DFT results

When Sc2TaNbO8 [Cmmm, orthorhombic] (m/n superlattice, m = 2, n = 2) is calculated with DFT-PBE, the hole effective mass (harmonic mean over directions) is 2.177 mₑ.